First-principles data

According to PET-OMAD-S (machine-learned potential), La$_3$ScGe$_4$Si$_4$ [#21] has an average volume per atom of 21.1 Å³ per atom.

At the PBE level, the V$_{\mathrm{O}}^{×}$ defect (4-fold site) in monoclinic ZrO$_2$ [#14] (supercell of 24 atoms, under zirconium-rich conditions) shows a formation energy of 0.81 eV.

According to PBEsol, the V$_{\mathrm{In}}^{×}$ defect in Zr$_2$InC MAX phase (relative to the pure elements, supercell of 32 atoms) has a formation energy of 2.75 eV.

According to PBE+D3, the (001) surface of high-temperature clinoenstatite (MgSiO3) [C2/c] (9.8 Å film) has an EA of 3.35 eV.

According to WC, a (001) slab of thenardite (Na$_2$SO$_4$) [#70] (film 9.3 angstroms in thickness) (remark: doubtful: it includes the strain energy of another functional's geometry) has a surface formation energy of 0.37 J/m2.

At the PBE level, GeSi$_5$ [#44] shows a calculated bandgap energy of 0.61 eV.

At the PBE level, a neutral Te vacancy (site 3 of 6) in a sheet of ScBiSb2Te6 (20-atom cell) (remark: doubtful) shows an ionisation energy of 4.71 eV.

At the PBEsol level, a (110) slab of VAl [#123] (film 11.3 angstroms in thickness) shows a calculated bandgap energy of 0.00 eV.

At the LDA level, full-Heusler LiPd$_2$Ge shows a near-Fermi-level density of states (DOS, window half-width ≈ 0.4 eV) of 0.467 states/eV per atom.

At the PBE level, the (001) surface of RuNiGe2 [P21] (4.7 Å film) shows a work function φ of 4.54 eV.

When MgI2 (P-3m1) is measured, a = 4.14, c = 6.9 Å (CdI2 type) and the density is 4.43 g/cm³ (hexagonal). According to PBE+D3(BJ), CdI2-type MgI$_2$ has an a-axis lattice constant of 4.121 Å, a lattice parameter c of 6.826 Å, a crystallographic density D$_x$ of 4.600 g/cm3, a mean nearest-neighbour distance of 2.910 Å and a mean separation ⟨d⟩ between iodine and its 3 closest neighbors of 2.910 Å.

At the HSE06 level, In$_3$GaTe$_2$Se$_2$ [#156] (remark: doubtful: the step to a band edge, which was taken from another method's bands, may not hold here) shows a calculated max. energy gap near E$_F$ of 0.551 eV and a calculated energy gap between occupied and unoccupied states of 0.551 eV.